First-principles data

TiTa₂B₂(310) surface in No. 127
functional: DFT (r2SCAN)
surface energy γ: 3.17 J/m^2

BeSiAsP(011) surface in No. 24
functional: r2SCAN+rVV10
surface energy γ: 1.31 J/m^2

Nb2In in I4/mmm, (001) surface
functional: DFT (r2SCAN)
surface energy γ: 1.77 J/m^2

zeta-Fe2N-type W₂C(101) surface
functional: DFT (PBEsol)
surface energy γ: 3.20 J/m^2

Hf₃Zn₃N(110) surface in No. 227
functional: DFT (r2SCAN)
surface energy γ: 2.07 J/m^2

ScRh₂Sb(111) surface in No. 225
functional: DFT (r2SCAN)
remark: perhaps lowered by a distortion
surface energy γ: 1.13 J/m^2

InRh₂S₄(100) surface in No. 227
functional: DFT (r2SCAN)
surface energy γ: 0.62 J/m^2

inverse spinel MgGa₂O₄(211) surface in No. 74
functional: DFT (r2SCAN)
surface energy γ: 1.66 J/m^2

ScRh16Pt7 in Cm, (111) surface
functional: DFT (r2SCAN)
surface energy γ: 2.41 J/m^2

Ba₆Ga₂O₈(O₂) in No. 87, (112) surface
functional: DFT (r2SCAN)
surface energy γ: 0.58 J/m^2

Nb₅Ga₂Sb(211) surface in No. 140
functional: DFT (r2SCAN)
surface energy γ: 2.22 J/m^2

Fe₃Ni₆Zn(201) surface in No. 11
functional: DFT (r2SCAN)
surface energy γ: 2.37 J/m^2

TiGaGe(111) surface in No. 63
functional: DFT (r2SCAN)
surface energy γ: 1.39 J/m^2

Ag₈Hg₄Ge₃VO₁₆(001) surface in No. 8
functional: DFT (r2SCAN)
surface energy γ: 0.42 J/m^2

T′-La₂PdO₄(102) surface
functional: DFT (r2SCAN)
surface energy γ: 1.10 J/m^2

Mg₄ZnS₅(120) surface in No. 82
functional: DFT (r2SCAN)
surface energy γ: 0.64 J/m^2

HgCd₄Te₅(211) surface in No. 82
functional: r2SCAN+rVV10
surface energy γ: 0.44 J/m^2

K₂BaMg(PO₄)₂(011̄1) surface in No. 164
functional: DFT (r2SCAN)
surface energy γ: 0.67 J/m^2

DyPd₇Au₄(100) surface in No. 2
functional: RPBE
surface energy γ: 0.87 J/m^2

HfAl₂Ge(110) surface in No. 139
functional: DFT (r2SCAN)
surface energy γ: 1.29 J/m^2

Zr₃C₂(0001) surface in No. 166
functional: DFT (r2SCAN)
surface energy γ: 1.35 J/m^2

AuCd₃(101̄0) surface in No. 185
functional: r2SCAN+rVV10
surface energy γ: 0.96 J/m^2

HfIrSi(210) surface in No. 62
functional: DFT (r2SCAN)
surface energy γ: 2.20 J/m^2

LuAl3C3 in P63/mmc, (10-11) surface
functional: r2SCAN+rVV10
remark: may be polar
surface energy γ: 2.43 J/m^2

InNbO₃(111) surface in No. 1
functional: DFT (r2SCAN)
surface energy γ: 0.64 J/m^2

Zr₃CAs(130) surface in No. 63
functional: DFT (r2SCAN)
surface energy γ: 1.64 J/m^2

Pb₇Sn₈NbTe₁₆(111̄) surface in No. 8
functional: DFT (r2SCAN)
surface energy γ: 0.27 J/m^2

Nb3SnH in Ama2, (001) surface
functional: DFT (r2SCAN)
surface energy γ: 2.09 J/m^2

La3B2N4 in Immm, (121) surface
functional: r2SCAN+rVV10
surface energy γ: 1.32 J/m^2

NaRhSe₂(101̄7) surface in No. 166
functional: r2SCAN+rVV10
surface energy γ: 0.73 J/m^2

Ca₆TaO₈(100) surface in No. 225
functional: DFT (r2SCAN)
surface energy γ: 0.66 J/m^2

Ti₂Al(111) surface in No. 140
functional: DFT (r2SCAN)
surface energy γ: 1.73 J/m^2